| compound | system | method | remark | result |
|---|---|---|---|---|
| Pbcn-phase Hf0.75Zr0.25O2 with Al substituting 6.25% of the cations, compensated by O vacancies at 1.56% of O sites | stress-free, one quasi-random Hf23Zr7Al2O63 cell | HSE06 on r²SCAN+rVV10 geometries | not checked against measurements | theoretical bandgap (counting any defect levels) 5.46 eV |
| wurtzite-phase Zn0.67Mg0.33O in which sulfur occupies 4.17% of the anion positions | stress-free, one quasi-random Zn32Mg16O46S2 cell | HSE06 on r²SCAN+rVV10 geometries | this method missed its lab check | theoretical bandgap (counting any defect levels) 3.12 eV |
| wurtzite ZnO containing 16.7 at.% cobalt relative to total cations | stress-free, one quasi-random Zn40Co8O48 cell | r²SCAN+rVV10 | the same calculation in HSE06 missed its lab check; an electronic state is unsure | theoretical bandgap (counting any defect levels) 0.03 eV |
| tetragonal P42/nmc Hf0.5Zr0.5O2 co-doped with La on 6.25% of cation sites and Cl on 3.12% of anion sites | stress-free, one quasi-random Hf15Zr15La2O62Cl2 cell | HSE | not checked against measurements; the tetragonal cell is distorted, and is tetragonal only on average | theoretical bandgap (counting any defect levels) 5.45 eV |
| aluminum and niobium co-doped HfO2, antipolar orthorhombic phase (Pbca), at 6.25% and 6.25% of cation sites, respectively | clamped to the polar phase's (001) plane at +2% biaxial strain, in its own lowest orientation, one quasi-random Hf28Al2Nb2O64 cell | r²SCAN+rVV10 | not checked against measurements | theoretical bandgap (counting any defect levels) 3.43 eV |
| polar Pca2₁ phase of HfO2 with 12.5 cat.% Ce | (001) film at 0% biaxial strain, one quasi-random Hf28Ce4O64 cell, uniform polarization reversal with oxygen crossing the cation planes, through Pbcm | HSE06 on r²SCAN+rVV10 geometries | - | theoretical bandgap (at the transition state) 3.78 eV |
| AbbA CbbC stacking of GaSe-type In2SSe (S-In-In-Se from the bottom) on GaSe-type In2SSe (Se-In-In-S from the bottom) | sites lettered from the bottom, anions in capitals | HSE06 on r²SCAN+rVV10 geometries | not checked against measurements | theoretical bandgap 2.06 eV |
| antipolar orthorhombic (Pbca) Hf0.5Zr0.5O2 with Al on 6.25% of the cation sites and Ta on 6.25% of the cation sites | clamped to the polar phase's (001) plane at -2% biaxial strain, in its own lowest orientation, one quasi-random Hf14Zr14Al2Ta2O64 cell | LDA | not checked against measurements | theoretical bandgap (counting any defect levels) 3.56 eV |
| perovskite CaTiO3 with 2 K for Ca and 2 Nb for Ti in 8 formula units | one quasi-random cell, stress-free, space group Cc | HSE06 on r²SCAN+rVV10 geometries | not checked against measurements | theoretical bandgap 3.80 eV |
| (Na, Nb) co-substituted perovskite BaTiO3 (2 Na on Ba sites and 2 Nb on Ti sites per 8 formula units) | one quasi-random cell, stress-free, space group Cm | GGA-PBEsol | not checked against measurements | theoretical bandgap 2.05 eV |
| anatase cell of 24 TiO2 units in which gallium replaces 2 of the titanium atoms and 1 oxygen atom is missing | lowest arrangement found, stress-free, space group Pm | DD-PBE0 on r²SCAN+rVV10 geometries | not checked against measurements | theoretical bandgap 3.76 eV |
| wz-Al0.67Sc0.33N:Ca,Hf with 8.33% Ca and 8.33% Hf as percentages of all cation sites | stress-free, one quasi-random Al24Sc16Hf4Ca4N48 cell | HSE06 on r²SCAN+rVV10 geometries | this method missed its lab check | theoretical bandgap (counting any defect levels) 3.26 eV |
| polar orthorhombic (Pca21) Hf0.5Zr0.5O2 with Sr on 6.25% of the cation sites and compensating vacancies on 3.12% of the O sites | clamped to the polar phase's (001) plane at 0% biaxial strain, in its own lowest orientation, one quasi-random Hf15Zr15Sr2O62 cell | HSE06 on r²SCAN+rVV10 geometries | not checked against measurements | theoretical bandgap (counting any defect levels) 5.11 eV |
| monolayer SnSe2 on a polar monolayer of CuBiP2Se6 | √3×√3 on 1×1 cells, rotated by 30°, the polar layer strained to fit, the polar layer's dipole towards SnSe2, which lies on its side with the Cu | optB86b-vdW | not checked against measurements | theoretical bandgap 0.52 eV |
| layered hexagonal (held flat) GaN with Mg on 16.7% of the cation sites and Si on 16.7% of the cation sites | clamped to the wurtzite phase's (0001) plane at +2% biaxial strain, one quasi-random Ga32Mg8Si8N48 cell | r²SCAN | the same calculation in HSE06 missed its lab check | theoretical bandgap (counting any defect levels) 1.99 eV |
| polar Pca2₁ phase of HfO2 with 6.25 cat.% Mg and compensating vacancies on 3.12% of O sites | (111) film at 0% biaxial strain, one quasi-random Hf30Mg2O62 cell, uniform polarization reversal through the tetragonal structure | HSE06 on r²SCAN+rVV10 geometries | the tetragonal structure is distorted | theoretical bandgap (at the transition state) 5.86 eV |